Simulation summary

rev-vdW-DF2 predicts that the surface reaction CHCF<sub>2</sub>_ads → CCF<sub>2</sub>_ads + H_ads on single-crystal Rh(100) has a C-H separation at the saddle point for the dissociating bond of 1.45 Å, a magnitude of the TS imaginary frequency with the slab atoms held fixed of 688 cm⁻¹, a Q<sub>ads</sub>^TS (Bader, net) of -0.50 e and a zero-point energy correction to the forward activation energy of -0.15 eV.
RPBE//r2SCAN+rVV10 gives the reaction Co* + 2 Cl* + 2 Hacac(g) → Co(acac)2(g) + 2 HCl(g) at the added Co atom (originally bonded to 4 Cl) on CoCl<sub>2</sub>(10-14) slab with one more CoCl<sub>2</sub> unit (cell area 1.49 nm²) (remark: r2SCAN+rVV10 missed its lab check on which materials etch; another spin state is close in energy; its electronic state is in doubt) an overall reaction energy, normalized per atom removed of 0.27 eV.